Calculated properties

Ga₂Al₃BAs₆ in Pm, monoclinic, Si_Ga center (site 2 of 2), 1 out of 4 | DFT (r2SCAN) (remark: doubtful) | substitutional energy 1.5 eV
(101̄0)-oriented CoPtCu₄ surface in P3̄m1, trigonal, 13.5 Å slab | BEEF-vdW | magnetic moment 0.3 μB/atom
α′-aluminum hydride, V_H⁰ center (site 4 of 4), calculated in a cell of 72 atoms | DFT (PBEsol) | mean radial displacement of the defect's first coordination shell (positive outward) -0.053 Å | greatest distance moved by any host atom 0.108 Å
(101̄0)-oriented Zr₆Ga₂Al surface in P6̄2m, hexagonal, 19.5 Å slab | DFT (r2SCAN) | E_vac − EF 3.7 eV